Computed values

Within r2SCAN+rVV10, CH4 adsorbed on a free-standing hexagonal BN monolayer (coverage 0.74 per nm², intact) (remark: not checked against measurements) is found to have a binding energy to the surface (negative if bound) of -0.13 eV.

HF on β-Si3N4(0001) with 6.0 Cl and 6.0 NH per nm² (coverage 0.67 per nm², intact) was studied in r2SCAN+rVV10 (remark: not checked against measurements; at best metastable, as a reacted form is lower in r2SCAN+rVV10), where its binding energy to the surface (negative if bound) equals -0.19 eV.

Within RPBE//rev-vdW-DF2, CH3I adsorbed on Al-terminated θ-CuAl2(001) (remark: the same calculation in rev-vdW-DF2 missed its lab check) is found to have a ΔE_ads (negative for stable adsorption) of -0.09 eV and a reaction energy to form it from the gases CH4, HI and H2 of 0.64 eV.

Ga(NMe2)3 adsorbed on hydroxylated α-Al2O3(0001), with 15.3 bridging OH per nm² (coverage 0.73 per nm², intact) was studied in rev-vdW-DF2//r2SCAN+rVV10 (remark: not checked against measurements; counts from the monomer, though the vapour can be largely dimers), where its binding energy to the surface (negative if bound) equals -1.42 eV.

Within RPBE//rev-vdW-DF2, Al(CH3)2F/Al3Ti(110) (Al-terminated) (remark: the same calculation in rev-vdW-DF2 missed its lab check; some starts fell apart, so it may be short-lived) is found to have a ΔE_ads (negative for stable adsorption) of -0.57 eV and a formation energy w.r.t. Al(s) + CH4(g) + HF(g) + H2(g) of -0.53 eV.

GaCl3 adsorbed on α-cristobalite SiO2(101) with 2.4 OSiMe3 and 2.4 OH per nm² (coverage 0.61 per nm², intact) was studied in r2SCAN+rVV10 (remark: not checked against measurements; distant slab atoms move, so it may depend on the cell's size; one of several forms of this termination; counts from the monomer, though the vapour can be largely dimers), where its binding energy to the surface (negative if bound) equals -1.20 eV.

Within RPBE//rev-vdW-DF2, AlBr on Al/Sc-terminated Al3Sc(111) (remark: the same calculation in rev-vdW-DF2 missed its lab check) is found to have a ΔE_ads (negative for stable adsorption) of -1.82 eV and a formation energy relative to Al(s), HBr(g) and H2(g) of -1.50 eV.

CH3CHO adsorbed on Al/Rh-terminated RhAl(110) was studied in r2SCAN+rVV10//rev-vdW-DF2 (remark: the same calculation in rev-vdW-DF2 missed its lab check), where its ΔE_ads (negative for stable adsorption) equals -1.20 eV and its reaction energy to form it from the gases CH4, H2O and H2 equals 1.67 eV.

adsorbed TiCl4 on β-Ga2O3(010) after fluorination to 2.9 terminal plus 8.7 bridging F per nm² (coverage 0.73 per nm², intact) was studied in HSE06-D3//r2SCAN+rVV10 (remark: not checked against measurements; the surface is metastable, as it has a lower form), where its binding energy to the surface (negative if bound) equals -1.47 eV.

Within RPBE-D3//r2SCAN+rVV10, EtOH adsorbed on a free monolayer of WS2 (coverage 0.72 per nm², intact) (remark: not checked against measurements) is found to have a binding energy to the surface (negative if bound) of -0.30 eV.

the SO2 adsorption complex on fully NH-terminated TiN(111), the NH sitting in the following N layer positions (coverage 1.08 per nm², intact) was studied in vdW-DF2 (remark: not checked against measurements; an idealized termination), where its binding energy to the surface (negative if bound) equals -0.72 eV.

Within RPBE//rev-vdW-DF2, AlI adsorbed on Cu(111) (remark: the same calculation in rev-vdW-DF2 missed its lab check) is found to have a ΔE_ads (negative for stable adsorption) of -1.81 eV and a formation energy relative to Al(s), HI(g) and H2(g) of -1.40 eV.

Ru(tmm)(CO)3 adsorbed on Ru(0001) precovered with 10.1 H per nm² (1.59 nm² cell, tmm: trimethylenemethane) was studied in RPBE//rev-vdW-DF2 (remark: the same calculation in rev-vdW-DF2 missed its lab check on clean surfaces; an adsorbed state may be short-lived; the search may have missed a lower arrangement of the layer), where its ΔE_ads (negative for stable adsorption) equals -0.35 eV and its change in adsorption energy relative to the clean surface (positive = weaker binding) equals 0.73 eV.

Within optB88-vdW//rev-vdW-DF2, PhEt adsorbed on Mo(111) (PhEt: ethylbenzene) (remark: the same calculation in rev-vdW-DF2 missed its lab check) is found to have a ΔE_ads (negative for stable adsorption) of -1.88 eV and a formation energy relative to CH4(g) and H2(g) of 5.54 eV.

Within r2SCAN+rVV10, SiH4 adsorbed on diamond(100)-(2×1), with one H on each dimer atom (coverage 0.99 per nm², intact) (remark: not checked against measurements) is found to have a binding energy to the surface (negative if bound) of -0.17 eV.

Within optB88-vdW//rev-vdW-DF2, TaCl5/TaSi2(10-12) (Si-terminated) (remark: the same calculation in rev-vdW-DF2 missed its lab check) is found to have a ΔE_ads (negative for stable adsorption) of -1.66 eV and a formation energy relative to Ta(s), HCl(g) and H2(g) of -5.97 eV.

adsorbed atomic N on clean monoclinic HfO2(-111) (coverage 0.76 per nm²) was studied in r2SCAN+rVV10 (remark: not checked against measurements; a bond of the surface opens), where its binding energy to the surface (negative if bound) equals -1.96 eV and its E(adsorbate/surface) − E(surface) − ½E(N2) equals 2.84 eV.

Within RPBE//rev-vdW-DF2, the CH4–TiSi2(131) adsorption system (Strukturbericht C54 substrate, Si/Ti termination, Miller indices in the a < b < c setting) (remark: the same calculation in rev-vdW-DF2 missed its lab check) is found to have a ΔE_ads (negative for stable adsorption) of -0.04 eV.

Within rev-vdW-DF2, C2H2 adsorbed on Si-terminated Mo5Si3(110) (remark: this method missed its lab check) is found to have a ΔE_ads (negative for stable adsorption) of -2.72 eV and a formation energy relative to CH4(g) and H2(g) of 1.78 eV.

Within RPBE//rev-vdW-DF2, CH3OH adsorbed on Si-terminated Mo3Si(110) (remark: the same calculation in rev-vdW-DF2 missed its lab check) is found to have a ΔE_ads (negative for stable adsorption) of -0.15 eV and a reaction energy to form it from the gases CH4, H2O and H2 of 1.14 eV.

atomic Cl adsorbed on Ir(111), with a quarter layer of O in fcc hollows (2×2) (coverage 0.98 per nm²) was studied in r2SCAN+rVV10 (remark: not checked against measurements), where its binding energy to the surface (negative if bound) equals -3.07 eV and its E(adsorbate/surface) − E(surface) − ½E(Cl2) equals -1.77 eV.

Al(C2H5)2Cl on Al/Ni-terminated NiAl(110) was studied in RPBE//rev-vdW-DF2 (remark: the same calculation in rev-vdW-DF2 missed its lab check), where its ΔE_ads (negative for stable adsorption) equals -0.23 eV and its formation energy w.r.t. Al(s) + CH4(g) + HCl(g) + H2(g) equals 1.90 eV.

Within rev-vdW-DF2//r2SCAN+rVV10, NF3 adsorbed on bare amorphous InGaZnO4 (coverage 0.86 per nm², intact) (remark: not checked against measurements; one small patch, and a learned potential made the glass; at best metastable, as a reacted form is lower in r2SCAN+rVV10) is found to have a binding energy to the surface (negative if bound) of -0.31 eV.

Within RPBE, C2H4 adsorbed on the clean Ta(110) surface (coverage 0.81 per nm², intact) (remark: the same calculation in r2SCAN+rVV10 missed its lab check; at best metastable, as a reacted form is lower in r2SCAN+rVV10) is found to have a binding energy to the surface (negative if bound) of -1.33 eV.